First-principles data

MoP2 (molybdenum diphosphide) (Cmc21, #36), (0 1 0) facet, 11.2 Å thick layer by PBE => surface energy 1.29 J/m²